Simulation summary

| crystal | space group | system | theory | remark | result |
|---|---|---|---|---|---|
| the reaction Zr(N(CH3)2)3* → Zr(N(CH3)2)2* + N(CH3)2* on Al-terminated D023-ZrAl3(110) | - | - | harmonic transition-state theory on optB88-vdW//rev-vdW-DF2 | the same calculation in rev-vdW-DF2 missed its lab check on barriers | log10 of the forward rate constant in s⁻¹ at 200 °C 2.9; log10 of the forward rate constant in s⁻¹ at 300 °C 4.6; log10 of the forward rate constant in s⁻¹ at 400 °C 5.8; log10 of the backward rate constant in site⁻¹ s⁻¹ at 300 °C and unit coverages 0.5 |
| beta-silicon nitride | - | Cd on the Si site, direction-averaged, defect charge -2, carrier-phonon scattering not included | PBEsol (partly with r²SCAN force constants) + T-matrix and Boltzmann transport | the same calculation in r2SCAN missed its lab check on dopants that give free carriers; the defect's scattering is probably a little low; this method makes the pure crystal's conductivity far too high | k_L (300 K, defect conc. 1e17 cm⁻³) 162 W m-1 K-1; 300 K lattice thermal conductivity at a defect density of 1E18 cm-3 153 W m-1 K-1; phonon contribution to the thermal conductivity at room temperature with 1 × 10¹⁹ defects per cm³ 111 W m-1 K-1; k_ph (300 K, defect conc. 1e20 cm⁻³) 45.4 W m-1 K-1 |
| zinc blende indium arsenide | - | Co on the In site, charge state -1, 3 unpaired electrons, free-carrier scattering neglected, defect concentration 1 × 10²⁰ cm⁻³ | HSE06 (partly with r²SCAN force constants) + T-matrix and Boltzmann transport | the same calculation in r2SCAN missed its lab check on dopants that give free carriers; leaves out scattering by the defect's spin or reorientation | average phonon-defect relaxation rate 1/τ at 0.5 THz, mass mismatch only 0.013 ns⁻¹; average phonon-defect relaxation rate 1/τ at 1 THz, mass mismatch only 0.29 ns⁻¹; average phonon-defect relaxation rate 1/τ at 1.5 THz, mass mismatch only 3.4 ns⁻¹; average phonon-defect relaxation rate 1/τ at 2 THz, mass mismatch only 20 ns⁻¹ |
| C (carbon) | #227 | substitutional Nb dopant, M_tot = 1 μ_B at q = 0, M_tot = 2 μ_B at q = -1 | HSE06 hybrid DFT | - | offset ΔQ of the potential energy curve minima for charge states 0 and -1 0.29 amu^½ Å; max. atomic displacement, 0/-1 0.02 Å |
| PtAl2 (platinum dialuminide) | #225 | fluorite structure, equibiaxial tensile strain in the (110) plane, relaxed along the plane normal | r2SCAN meta-GGA | - | elastic strain energy per atom under a biaxial strain of 0.8% 1.3 meV per atom; elastic strain energy per atom under a biaxial strain of 2% 7.5 meV per atom; elastic strain energy per atom under a biaxial strain of 3% 15.4 meV per atom |
| clean W(110) | - | ordered monolayer of the phosphonic acid C6H2F5O3P (R-PO(OH)2 → RPO3H* + ½ H2, R = pentafluorophenyl), molecular coverage 4.04 nm⁻², 2 per periodic cell | r²SCAN+rVV10 on rev-vdW-DF2 geometries | this kind of calculation missed its lab check; such changes were mostly too negative | coating-induced work function change -1.32 eV |
| clean RuAl(110) slab | - | Pt atom (bonded to 4 C, and to 2 Ru and Al of the surface) of intact adsorbed Pt(MeCp)Me3, surface coverage 1.00 nm⁻² | r²SCAN on r²SCAN+rVV10 geometries | partly dissociated, with a bond stretched by over 18%; at best metastable, as a reacted form is lower | ground-state Bader charge of Pt 0.11 e; QTAIM charge of Pt in the presence of the core hole, including the hole's charge 0.12 e; adsorbate's uptake of Bader electrons in response to core ionisation (overstates the charge transfer) 0.82 |
| Ni(Me-amd)2 adsorbed on Ni/Si-terminated NiSi(010) (axes b < a < c) | - | Me-amd: N,N'-dimethylacetamidinate | rev-vdW-DF2 | the surface itself rearranges; some starts fell apart, so it may be short-lived | change in zero-point energy upon adsorption 0.11 eV; net atoms-in-molecules (AIM) charge of the adsorbate -1.24 e; ΔΦ upon adsorption (1 adsorbate per 1.73 nm²) -1.54 eV; largest harmonic frequency of the adsorbed species 3074 cm^-1 |
| pristine α-Al2O3(0001) | - | surface Al atom (bonded to 3 O, and to N of the adsorbate; 0.3 Å above the adsorbate-free surface's top heavy atom) beside intact adsorbed SiH2(NMe2)2, surface coverage 0.73 nm⁻² | r²SCAN ΔSCF on r²SCAN+rVV10 geometries | its lab check passed, but had no case like this; partly dissociated, with a bond stretched by over 18%; a bond of the surface opens | Al 2p3/2 binding energy shift relative to the substrate peak -0.86 eV; Al 2p3/2 initial-state shift vs. the substrate line -1.10 eV; final-state term of ΔE_B(Al 2p3/2) relative to the substrate peak 0.24 eV |
| ordered In0.125Al0.875N | #8 | interstitial Pd, atomically ordered alloy | r2SCAN meta-GGA | - | palladium Bader net charge at a total defect charge of +4 0.71 e; palladium Bader net charge at a total defect charge of +3 0.51 e; palladium Bader net charge at a total defect charge of +2 0.25 e; palladium Bader net charge at a total defect charge of +1 -0.10 e; palladium Bader net charge at a total defect charge of 0 -0.57 e |
| amorphous In-Ga-Zn oxide (In:Ga:Zn = 2:1:1) | - | O atom (bonded to 3 In and 1 Zn; 3.66 Å from the defect) at an O vacancy with one H 2.1 Å away (charge -1; as H on metal; the missing O was bonded to 2 In and 1 Ga; the metals nearest to the vacant site are Ga at 1.5 Å, In at 1.7 Å, In at 2.3 Å, Ga at 3.8 Å and In at 3.9 Å) | HSE06 on r²SCAN geometries | such values missed their lab check; a learned potential made the glass; metals trap two of the electrons, and in HSE06 such forms are almost never as stable as charge +1; the sign means little, as η is near 1 | C_Q (e²qQ/h) of ¹⁷O -3.11 MHz |
| rhombohedral lithium niobate | #161 | Zr on the Nb site | r2SCAN meta-GGA | - | zirconium Bader net charge at a total defect charge of +1 2.68 e |
| hydroxylated monoclinic ZrO2(001) with 7.5 bridging OH per nm² | - | etch step *Zr + *OH + HCl(g) + H2O(g) → *Zr-Cl + H2O(g) + H2O(g) (HCl turning OH into H2O, with H2O as the proton's relay), 1.07 nm² slab model | rev-vdW-DF2//r²SCAN+rVV10 | not checked against measurements; a better way to the gas may need less; no saddle was found | overall energy barrier (largest increase from any state to a subsequent one, including desorption) 1.74 eV |
| TiCp2 adsorbed on Si-terminated TiSi(210) (axes b < c < a) | - | - | rev-vdW-DF2 | this method missed its lab check; the surface itself rearranges | E_form (ref. Ti(s), CH4(g), H2(g)) 8.99 eV |
| hydroxylated wurtzite ZnO(0001), with 5.6 bridging OH per nm² | - | surface O atom (bonded to H and 2 Zn; 0.1 Å above the adsorbate-free surface's top heavy atom; one of 2 alike) beside the adsorbed product of the step O-H* + Hf(NMe2)4 → O-Hf(NMe2)3* + HNMe2, coverage 0.92 per nm² | HSE06 ΔSCF on r²SCAN+rVV10 geometries | its lab check passed, but had no case like this; the slab has an unscreened polarization field; the slab's own field lowers the top's lines by roughly 0.2 eV against the substrate's; the product may have lower forms | O 1s BE (vs. E_vac of the adsorbate-free surface, one-point calibration to experiment) 533.91 eV; O 1s binding energy shift relative to the substrate peak 0.80 eV |
| HfO2 (hafnium oxide) | #29 | Mg on the Hf site next to an O vacancy defect, charge +1, spin 1/2, on the O site with 3 Hf at a mean 2.10 Å, about C1 symmetry, nucleus: O with 2 Hf at 2.14 to 2.24 Å and 1 Mg at 2.24 Å, with the most spin | r²SCAN on HSE06 geometries | this charge is never the stable one; the electron may be partly the host's own; in a test radical the isotropic part was over 25% off the all-electron value | ¹⁷O isotropic hyperfine coupling constant -92.1 MHz; axial component of the ¹⁷O hyperfine tensor, (A∥ − A_iso)/2 -114 MHz |